Task: estimate the DFT-PBEsol result for Se4Si3 in C2/m.
Answer: formation energy -0.14 eV per atom

Task: estimate the MACE-MPA-0 (machine-learned potential) result for BaPbHf2O6 in Pmm2.
Answer: lowest optical phonon at the zone centre (negative if imaginary) 28.87 cm⁻¹

Task: estimate the DFT-PBEsol result for As2LaMgNi2 in P-3m1.
Answer: formation energy -0.82 eV per atom

Task: estimate the DFT (LDA) result for MnRuIr4 in P2/m.
Answer: density of states within about 0.2 eV of the Fermi level 0.959 states/eV per atom, spin polarisation near the Fermi level 5.71 % and largest spin moment on one atom 1.442 μB

Task: estimate the RPA@PBEsol result for CoFe3N4 in P-43m (remark: doubtful: it includes the strain energy of another functional's geometry).
Answer: formation energy 0.14 eV per atom

Task: estimate the PET-MAD-S 1.6 (machine-learned potential) result for NiPdPb2O8 in Imm2 (remark: without LO-TO splitting).
Answer: highest zone-center phonon 727 cm⁻¹

Q: What does DFT-PBEsol give for InPd3Sc4 in R-3m?
A: The lowest optical phonon at the zone centre (negative if imaginary) is 14.24 cm⁻¹.

Q: What does sX-LDA give for HfPtO4 in Cmmm (started as Cmmm)?
A: The theoretical smallest direct gap is 2.088 eV.

Q: What does DFT-PBEsol give for CoNi5 in P2/m ((100) plane strained biaxially by +1%)?
A: The magnetic moment is 0.79 μB per atom.

Task: estimate the HSE06+D3(BJ) result for C18H8N4S2 in C2/m (at a pressure of 1 GPa).
Answer: volume 10.0 Å³ per atom

Q: What does DFT-PBEsol give for Cu2SSe3SiZn in Cm (Cm atomic arrangement with 50% mixed pairs)?
A: The formation energy is -0.43 eV per atom.

Task: estimate the PBE0@PBE result for LaSn2NbO6 in R-3.
Answer: theoretical band gap 4.24 eV

Q: What does DFT-r2SCAN give for Pt6ReZn in P4/mmm?
A: The formation energy is -0.20 eV per atom.

Q: What does optB88-vdW give for NiAs-type TeTi?
A: The density of states within about 0.2 eV of the Fermi level is 0.823 states/eV per atom and the mean Fermi velocity is 1.982 10⁵ m/s.

Task: estimate the HSE06+D3 result for PdN2F14 in I4/m (+4.5% biaxial strain in the (001) plane).
Answer: strain normal to the (001) plane -5.470 %

Q: What does DFT-PBEsol give for Ru5Si3 in Cmmm (on the lattice of Co5Si3)?
A: The density of states within about 0.2 eV of the Fermi level is 0.927 states/eV per atom.

Q: What does PET-OMat-S (machine-learned potential) give for Ag2Al6NiRu in Amm2?
A: The lowest optical phonon at the zone centre (negative if imaginary) is -73.17 cm⁻¹.

Task: estimate the DFT-PBEsol result for ZrTiCo2 in Fm-3m.
Answer: formation energy -0.32 eV per atom

Q: What does DFT-HSE06 give for Ge2Sb2Se5 in Cm (under uniaxial strain of +1.5% in the [100] direction) (remark: doubtful: the cells may differ in a second way, such as a distortion that only some of them made, so their differences needn't come from the stated change)?
A: The theoretical smallest direct gap is 0.351 eV.

Q: What does r2SCAN+rVV10 give for S4Se4SnZr3 in P3m1?
A: The density of states within about 0.4 eV of the Fermi level is 0.139 states/eV per atom.

Task: estimate the r2SCAN+D3(BJ) result for C50H56F4N4S2 in P-1 (remark: doubtful: it includes the strain energy of another functional's geometry).
Answer: formation energy -0.15 eV per atom

Q: What does SevenNet-l3i5 (machine-learned potential) give for PtNiSi2 in Pm (+1.6% biaxial strain in the (001) plane)?
A: The volume is 13.8 Å³ per atom.

Task: estimate the DFT-HSE06 result for Mo3Nb2Ta in I4/mmm.
Answer: volume 16.5 Å³ per atom

Task: estimate the PBEsol+D3(BJ) result for Ba2O3Zn in Immm (under uniaxial strain of -1% in the [100] direction) (remark: doubtful).
Answer: hole mass (harmonic mean over directions) 1.484 m_e

Q: What does r2SCAN+D3(BJ) give for C16H6N4O4 in P2_1 (at a pressure of 4.5 GPa)?
A: The longest distance from O to its first shell of neighbours is 1.228 Å and the change in volume is -15.25 %.

Task: estimate the EAM (force field) result for Co3Cu3Fe2 in P-4m2.
Answer: bulk modulus 128 GPa

Q: What does DFT-PBEsol give for corundum-type Mg4O9Ta2?
A: The electron effective mass is 1.11 electron masses.

Task: estimate the DFT-PBEsol result for CuCrO4 in Cmcm (+1.6% uniaxial strain along [100]) (remark: doubtful: this method may have relaxed the cell to another structure than the given one).
Answer: theoretical band gap 0.00 eV

Task: estimate the r2SCAN+D3(BJ)-ATM result for Sc3In2Al2N7 in R3m.
Answer: hole mass (harmonic mean over directions) 0.643 m_e

Task: estimate the SCAN+rVV10 result for Rb3ReH6 in Fm-3m.
Answer: density of states within about 0.2 eV of the Fermi level 0.596 states/eV per atom, spin polarisation near the Fermi level -100 % and largest spin moment on one atom 1.883 μB

Task: estimate the PBEsol+D3(BJ) result for Cu2HgSnS4 in I-42m (-3% biaxial strain in the (001) plane, other dimensions held).
Answer: energy relative to the unstrained cell 21.14 meV/atom and mean in-plane stress, positive in tension -5.886 GPa

Task: estimate the DFT-r2SCAN result for As2CaCo in P4/nmm (at a pressure of 6 GPa).
Answer: density of states within about 0.2 eV of the Fermi level 0.673 states/eV per atom